Calculated properties

HISS predicts that V_O defect in the interface region of a-Al₂O₃ on a-InGaZn₄O₇ (z = 6.4 Å into amorphous InGaZn₄O₇, with z = 0 at interface 1) (remark: one site in one model; the glass itself may hold the carrier; a lower structure may be missing; the same calculation in HSE06 missed its lab check) has a (+2/0) charge transition level above the a-InGaZn₄O₇ VBM of 2.61 eV.